Simulation summary

Within HSE, orthorhombic Zn$_2$AgMgSe$_4$ (Ama2) is found to have a heat of formation of -0.71 eV/atom. rhombohedral Sn$_2$NiCoIn$_2$ (R3m) ((11-20)-plane biaxial strain: +1.6%, cell clamped out of plane) was studied in r²SCAN-L, where its theoretical energy band gap equals 0.00 eV. orthorhombic MgCd$_3$O$_4$ (Cmmm) was studied in HSE, where its theoretical lowest direct bandgap equals 1.293 eV. Within BLYP+U, beta-CoB$_4$O$_7$ (FM spin arrangement) is found to have a highest spin moment of any atom of 2.793 μ_B.